Simulation summary

r2SCAN+rVV10 run on Al at the Ge site of monolayer GeSe in its puckered, phosphorene-type phase (free-standing) (remark: a lower bound, as the guest's own compounds aren't counted; not checked against measurements) finished: neutral defect formation energy (Ge-rich, Al from fcc Al) = -0.59 eV, neutral defect formation energy (Se-rich, Al from fcc Al) = -0.76 eV